crystal, space group, case, theory, remark, result
Sc4LiCu, Cmmm, -, SCAN+rVV10, doubtful: it includes the strain energy of another functional's geometry, ΔH_f -0.02 eV atom⁻¹
hexagonal SrAuBi, P63/mmc, -, r2SCAN meta-GGA, "doubtful: differences from other cells or methods may come from unequal k-meshes, smearings or other settings; without LO-TO splitting", highest Γ-point phonon frequency 123 cm^-1
orthorhombic MnPtNi4, Cmmm, under uniaxial strain of -0.75% in the [100] direction, DFT (PBEsol), -, average volume per atom 11.5 Å3/atom
monoclinic Sr6SeTe5, C2/m, -, DFT (PBEsol), -, m_h* (harmonic average over directions) 0.341 m_0; G_H 22.81 GPa; polycrystalline Young's modulus (Hill) 56.75 GPa; Hill-averaged Poisson ratio 0.244; aggregate compressional wave velocity V_P 3.700 km/s
triclinic Hf2NbV5S12, P1, +1.2% biaxial strain parallel to (001), HSE06 hybrid DFT, -, longest Nb–neighbour distance in the first coordination sphere 2.892 angstrom; out-of-plane strain normal to (001) -0.558 %
NaIn2GaCl4, P2/m, -, r2SCAN meta-GGA, -, density ρ 3.389 g/cm^3; average nearest-neighbor distance ⟨d_NN⟩ 2.967 angstrom; lattice parameter a 7.390 angstrom; b 4.216 angstrom; unit-cell parameter c 7.684 angstrom; interaxial angle β in the conventional cell 108.2 deg
monoclinic Be2Hg4TeSe5, Cm, -, HSE06 hybrid DFT, -, average volume per atom 25.4 Å3/atom
monoclinic Ga2AlSbAs2, Cm, -, DFT (PBEsol), -, polycrystalline shear wave velocity 2.753 km/s; θ_D from elastic constants 312.7 K; m_h* (harmonic average over directions) 0.097 m_0
rhombohedral Zr2AlN, R-3m, -, r2SCAN meta-GGA, -, in-plane ρλ product 17.40 10⁻¹⁶ Ω m²; c-axis resistivity scaling figure of merit (ρ_0λ) 15.86 10⁻¹⁶ Ω m²
cubic Ba2PSbO6, Fm-3m, -, r2SCAN meta-GGA, -, ΔH_f -2.32 eV atom⁻¹
tetragonal ScTi5Ru2Al4, I4mm, -, DFT (PBEsol), -, bulk modulus B_0 134 GPa
tetragonal Ba2CrNbSO5, I4mm, -, r2SCAN meta-GGA, not the ground state, minimum optical phonon frequency ω_min at the Γ point (imaginary modes negative) 46.26 cm^-1
BaSr2BPO3, P63mc, -, r²SCAN+D3(BJ), -, static dielectric constant ε_0 12.0
hexagonal Ti2ZnAl3, P63/mmc, -, DFT (PBEsol), -, electronic density of states near the Fermi level (within about 0.4 eV) 0.661 states/eV per atom; G_H 90.91 GPa; polycrystalline Young's modulus (Hill) 217.6 GPa; single-crystal elastic constant C11 249.0 GPa; single-crystal elastic constant C12 47.36 GPa; single-crystal elastic constant C13 60.84 GPa
hexagonal SrHOI, P63mc, "-3% biaxial strain parallel to (0001), zero out-of-plane strain", r2SCAN meta-GGA, -, total energy per atom referenced to zero strain 12.11 meV/atom; mean in-plane stress σ_∥ (positive = tensile) -3.038 GPa
tetragonal ordered BaSe0.75Te0.25, I4/mmm, under uniaxial strain of -0.5% in the [110] direction, DFT (PBEsol), -, minimum optical phonon frequency ω_min at the Γ point (imaginary modes negative) 46.68 cm^-1; average high-frequency dielectric constant 5.715; orientationally averaged refractive index in the long-wavelength limit 2.391
L12 NbCo3, Pm-3m, -, N12, -, average volume per atom 11.6 Å3/atom
damiaoite (PtIn2), -, -1.2% biaxial strain parallel to (111), HSE06 hybrid DFT, -, calculated E_gap 0.00 eV
monoclinic InAl4As2Sb3, Cm, under uniaxial strain of +1% in the [010] direction, DFT (PBEsol), -, average volume per atom 27.5 Å3/atom
RuRh4Al5, P4/mmm, -, MACE-MPA-0 (machine-learned potential), -, average volume per atom 13.5 Å3/atom
orthorhombic WAlO4, Cmmm, +2% biaxial strain parallel to (001), DFT (PBEsol), -, calculated E_gap 0.00 eV
rhombohedral PbBi2TiO6, R3, -, DFT (PBEsol), -, m_h* (harmonic average over directions) 1.067 m_0; G_H 15.30 GPa; polycrystalline Young's modulus (Hill) 43.27 GPa; single-crystal elastic constant C11 154.7 GPa; single-crystal elastic constant C12 133.8 GPa
monoclinic Al8P3As4Sb, Pm, -, PBEsol0, -, calculated E_gap 1.90 eV
tetragonal SnSi5, I-4m2, -, DFT (PBEsol), doubtful: two programs disagree under PBEsol, phonon thermal conductivity along the c-axis at 300 K 24.97 W/(m K)
tetragonal Ni6AlAs, P4/mmm, -, HSE12s, -, calculated E_gap 0.00 eV
hexagonal InBiO2, P63/mmc, -3.6% biaxial strain parallel to (11-20), optB88-vdW, -, average volume per atom 16.6 Å3/atom
tetragonal ordered TaIn0.5Al0.5, I-4m2, -, r2SCAN meta-GGA, -, calculated E_gap 0.00 eV
Bi4Se2S, R-3m, at 1.5 GPa, LDA (VWN), -, electronic density of states near the Fermi level (within about 0.2 eV) 0.111 states/eV per atom
CaY2Cu, P4/mmm, -, DFT (PBEsol), -, minimum optical phonon frequency ω_min at the Γ point (imaginary modes negative) 82.20 cm^-1; basal-plane ρ_e-ph at 300 K 80.57 μΩ cm; phonon-induced electrical resistivity in the c direction at 300 K 88.47 μΩ cm; electron-phonon mass enhancement parameter λ 0.518; electron mean free path λ (300 K) 2.581 nm
tetragonal Y2ScAg, P4mm, -, DFT-LDA, -, electronic density of states near the Fermi level (within about 0.2 eV) 1.454 states/eV per atom; average Fermi velocity 2.322 10⁵ m/s
orthorhombic TaS2F, Imma, -, r2SCAN meta-GGA, -, electronic density of states near the Fermi level (within about 0.2 eV) 0.137 states/eV per atom
tetragonal Ag2Au, I4/mmm, +3% biaxial strain parallel to (001), HSEsol+SOC, doubtful, total energy per atom referenced to zero strain 10.20 meV/atom